DFT results

At the AM05 level, a slab model of the (010) surface of NiSi (thickness of about 10 Å, with substitution of the outermost Ni by Pt) shows a work function of 4.92 eV.

At the PBEsol level, a 2D sheet of ZnSiS3 shows a lattice constant a of 3.441 Å, an average nearest-neighbour interatomic distance of 2.300 Å, a thickness t measured between outermost atomic centres of 5.951 Å and a mean bond length at the Si site for 6-fold coordination of 2.362 Å.

At the PBE level, the (11-20) surface of Sn2SbCl (space group R-3m) (4.5 Å film) shows a surface energy γ of 0.22 J m-2.

At the r2SCANh level, TiZrCaSrO6 (space group I-4, tetragonal) shows a computed energy band gap of 4.28 eV.

At the PBE+D3(BJ) level, TeSe5 (space group P1, triclinic) shows a lattice constant a of 5.285 Å, a b of 8.199 Å and a unit cell dimension c of 8.199 Å.

At the PET-OMat-S (machine-learned potential) level, In2K5Cs7As6 (space group Pm, monoclinic) shows an enthalpy of formation of -0.39 eV per atom.

At the PBE0@PBE level, a rock-salt BaSe(001) slab (space group Fm-3m, cubic) (13.3-Å-thick slab) shows an EA of 1.70 eV. Experimentally, BaSe (cubic, Fm-3m) has an electron affinity of 0.95 eV (298 K).

At the RPBE level, Zn3Sb2P4 (space group P-43m, cubic) shows a density of states within about 0.4 eV of the Fermi energy of 0.215 states/eV per atom.

At the PBE level, a Sn2Al2FeMn(001) slab (space group P-4m2, tetragonal) (6.0-Å-thick slab) (remark: doubtful: it includes the strain energy of another functional's geometry) shows a surface energy γ of 0.84 J m-2.

According to PBE+D3(BJ), the Se(S) defect (site 3 of 4) in Mo3WS8 (space group Pmm2, orthorhombic) (on 1 of 16 sublattice sites) has an energy of substitution of 0.58 eV.

At the SCAN level, AlGaSbAs (space group R3m, rhombohedral) shows a computed largest spacing between adjacent energy levels near the Fermi level of 0.640 eV and a computed HOMO-LUMO gap of 0.640 eV.

At the LDA level, the neutral V(Cl) defect in SnCs2Cl6 (space group Fm-3m, cubic) (36-site supercell) shows a mean outward displacement of first-shell atoms from the defect site of 0.078 Å and a maximum host-atom displacement Δr_max of 0.123 Å.

At the PBE level, the (11-20) surface of α-GeTe (space group R3m) (6.2 Å film) shows an ionization potential of 4.70 eV.

At the mBJ level, Zr4Sr2CaBaO12 (space group Imm2, orthorhombic) (remark: doubtful) shows a hole effective mass (harmonic mean over directions) of 2.048 m_e.

According to r2SCAN, a pyrite-type PdSe2(010) slab (6.3-Å-thick slab) has an ionization potential of 5.32 eV.

According to PBE, a Sn2Ag2Sr(100) slab (space group I4/mmm, tetragonal) (9.2-Å-thick slab) (remark: doubtful) has a density of states within about 0.2 eV of the Fermi energy of 0.466 states/eV per atom.

According to PBE, a PtCo2Fe3(100) slab (space group P2/m, monoclinic) (12.6-Å-thick slab) has a net spin moment of 2.04 μ_B/atom.

At the PBEsol level, the neutral V(S) defect in a sheet of TaS2 (36-site supercell) shows a work function of 5.72 eV.

At the PBE level, a BiAgS2(11-20) slab (space group R-3m, rhombohedral) (6.2-Å-thick slab) shows an ionization potential of 5.12 eV.

According to PBEsol, GaScMgO4 (space group R3m, rhombohedral) (remark: without LO-TO splitting) has a maximum zone-center phonon frequency (no LO-TO splitting) of 662 cm⁻¹.

At the LDA (VWN) level, the (110) surface of L10 FePt (space group P4/mmm) (11.4 Å film) (remark: doubtful) shows a spin polarisation near the Fermi level of -55.28 %.

According to PBE, the (100) surface of TiTa (space group Cmmm) (4.9 Å film) has a density of states within about 0.2 eV of the Fermi energy of 1.364 states/eV per atom.

At the r2SCAN level, FeAlLa2O6 (space group P4/mmm, tetragonal) shows a largest local magnetic moment (spin contribution) of 4.124 μB.

According to r2SCAN, cristobalite-type GeO2 (space group P4_12_12, tetragonal) has a compression modulus of 21 GPa. When GeO2 (amorphous) is measured, the bulk modulus is 23.9 GPa.